Calculated properties

With transition-state theory on ωB97M-V//r2SCAN+rVV10, we obtain for tricarbonyl(trimethylenemethane)ruthenium adsorbed on amorphous SiO2 with a surface F density of 4.1 nm⁻² (lateral cell area: 1.45 nm²) (remark: not checked against measurements; one patch of a glass that a learned potential made; the slab has a lower form) an Arrhenius activation energy for molecular desorption (250 °C) of 0.62 eV, a log10(k_des/s⁻¹) for molecular desorption at 150 °C of 9.8, a log10(k_des/s⁻¹) for molecular desorption at 250 °C of 11.3, a log10(k_des/s⁻¹) for molecular desorption at 350 °C of 12.2 and a log10(k_des/s⁻¹) for molecular desorption at 450 °C of 12.9.
Calculations on bis(ethylcyclopentadienyl)ruthenium adsorbed on a full inhibitor layer of hexafluoroacetylacetone (enol) (bound by Hhfac → C5HO2F6* + ½ H2; 2.8 per nm²), less one molecule per cell, on bare TiN(100) (1.78 nm² cell) with transition-state theory on r2SCAN+rVV10 (remark: not checked against measurements; its electronic state is in doubt; with estimated vibrations) yield an Arrhenius activation energy for molecular desorption (250 °C) of 0.57 eV, a log10 of the prefactor of molecular desorption in s⁻¹ at 250 °C of 18.2, a log10(k_des/s⁻¹) for molecular desorption at 150 °C of 11.5 and a log10(k_des/s⁻¹) for molecular desorption at 250 °C of 12.8.
Calculations on HfCl4 adsorbed on a full inhibitor layer of acetic acid (bound by AcOH + OH* → C2H3O2* + H2O; 6.7 per nm²), less one molecule per cell, on amorphous HfO2 with 6.7 OH per 100 Å² of surface (lateral cell area: 1.19 nm²) with transition-state theory on rev-vdW-DF2//r2SCAN+rVV10 (remark: not checked against measurements; one patch of a glass that a learned potential made; with estimated vibrations) yield an Arrhenius activation energy for molecular desorption (250 °C) of 1.37 eV, a log10(k_des/s⁻¹) for molecular desorption at 150 °C of 1.9, a log10(k_des/s⁻¹) for molecular desorption at 250 °C of 5.0 and a log10(k_des/s⁻¹) for molecular desorption at 350 °C of 7.1.
With transition-state theory on rev-vdW-DF2//r2SCAN+rVV10, we obtain for ethanethiol adsorbed on amorphous Al2O3 with 7.2 OH per nm² (1.11 nm² cell) (remark: not checked against measurements; one patch of a glass that a learned potential made; the slab has a lower form) an Arrhenius activation energy for molecular desorption (250 °C) of 0.64 eV, a log10(k_des/s⁻¹) for molecular desorption at 150 °C of 9.4, a log10(k_des/s⁻¹) for molecular desorption at 250 °C of 10.9, a log10(k_des/s⁻¹) for molecular desorption at 350 °C of 11.8 and a log10(k_des/s⁻¹) for molecular desorption at 450 °C of 12.5.
Calculations on MoO2Cl2 adsorbed on a full inhibitor layer of 1,2-ethanedithiol (bound by ethanedithiol + NH2* → C2H5S2* + NH3; 3.4 per nm²) on non-crystalline Si3N4 with 4.3 surface NH2 and 4.3 surface NH per square nanometer (lateral cell area: 1.16 nm²) with transition-state theory on optB88-vdW//r2SCAN+rVV10 (remark: not checked against measurements; one patch of a glass that a learned potential made; the reference layer relaxed to a lower form; the slab has a lower form; with estimated vibrations) yield an Arrhenius activation energy for molecular desorption (400 °C) of 0.63 eV, a log10(k_des/s⁻¹) for molecular desorption at 250 °C of 11.7 and a log10(k_des/s⁻¹) for molecular desorption at 400 °C of 13.1.
Calculations on bis(tert-butylimido)bis(dimethylamido)molybdenum adsorbed on clean (0001) surface of ruthenium (lateral cell area: 1.57 nm²) with transition-state theory on optB88-vdW//r2SCAN+rVV10 (remark: not checked against measurements) yield an Arrhenius activation energy for molecular desorption (250 °C) of 3.36 eV, a log10(k_des/s⁻¹) for molecular desorption at 150 °C of -16.2, a log10(k_des/s⁻¹) for molecular desorption at 250 °C of -8.5, a log10(k_des/s⁻¹) for molecular desorption at 350 °C of -3.3 and a log10(k_des/s⁻¹) for molecular desorption at 450 °C of 0.4.
With transition-state theory on optB88-vdW//r2SCAN+rVV10, we obtain for tetrakis(dimethylamido)hafnium adsorbed on a full inhibitor layer of trimethylamine (bound by NMe3 → C3H8N* + ½ H2; 3.4 per nm²) on clean (110) surface of tungsten (lateral cell area: 1.48 nm²) (remark: not checked against measurements; with estimated vibrations) an Arrhenius activation energy for molecular desorption (250 °C) of 0.75 eV, a log10(k_des/s⁻¹) for molecular desorption at 150 °C of 10.2, a log10(k_des/s⁻¹) for molecular desorption at 250 °C of 11.9 and a log10(k_des/s⁻¹) for molecular desorption at 350 °C of 13.0.
With transition-state theory on rev-vdW-DF2//r2SCAN+rVV10, we obtain for (ethylcyclopentadienyl)(pyrrolyl)ruthenium adsorbed on bare Cu(111) (0.88 nm² cell) (remark: this method missed its lab check on desorption; a lower, reacted state exists; crowded by its periodic images) an Arrhenius activation energy for molecular desorption (250 °C) of 1.21 eV, a log10(k_des/s⁻¹) for molecular desorption at 150 °C of 3.6, a log10(k_des/s⁻¹) for molecular desorption at 250 °C of 6.4, a log10(k_des/s⁻¹) for molecular desorption at 350 °C of 8.2 and a log10(k_des/s⁻¹) for molecular desorption at 450 °C of 9.6.